Calculated properties

Si₂N₂O (amorphous), reaction Si-O + HBr → Si-Br + H-O of one molecule with one Si-O bond, one bond chosen for a low TS, 1.62 Å long, coordination 2 O + 2 N at the attacked Si and 2 Si at the leaving O, angle at that O 120° by PBE0-D3(BJ) on r²SCAN+rVV10 geometries (remark: a learned potential made the glass; the attacked bond doesn't fully break) → calculated gap of the cell at Γ (in the product) 4.88 eV
Si₃N₄ (amorphous), reaction Si-N + HF → Si-F + H-N of one molecule with one Si-N bond, single reaction site picked for a low TS: breaking bond 1.63 Å, first shell of attacked Si 4 N, first shell of leaving N 2 Si, angle at leaving atom 113° by PBE0-D3(BJ) on r²SCAN+rVV10 geometries (remark: a learned potential made the glass) → calculated gap of the cell at Γ (before the molecule comes) 4.89 eV
Si₄O₅N₂ (amorphous), reaction Si-O + H2O → Si-OH + H-O of one molecule with one Si-O bond, for a single site chosen for its low-energy product, bond length 1.67 Å, the Si under attack bound to 3 O and 1 N and the departing O to 2 Si at 91° to that bond by r²SCAN+rVV10 (remark: a learned potential made the glass; the highest of 3 saddles) → calculated gap of the cell at Γ (at the transition state) 4.34 eV
Hf₂Si₂O₅N₂ (amorphous), reaction Hf-N + HF → Hf-F + H-N of one molecule with one Hf-N bond, at one 2.12 Å bond picked for a low product, with the attacked Hf bonded to 3 N and 3 O, and the leaving N to 2 Si and 1 Hf at angles of 121° and 123° to the bond by PBE0-D3(BJ) on r²SCAN+rVV10 geometries (remark: a learned potential made the glass; the molecule splits at another bond first; the attacked bond doesn't fully break) → calculated gap of the cell at Γ (in the product) 4.87 eV